| Crystal | System | Method | Remark | Solute binding energy relative to a substitutional site in bulk Ir, negative if bound [eV] |
|---|---|---|---|---|
| copper at the Σ9 (114)[1-10] symmetric tilt grain boundary in fcc iridium | Ir substitutional site, 0.5 Å off the boundary plane, 1 solute/1.25 nm² | r²SCAN | this method missed its lab check | -0.46 |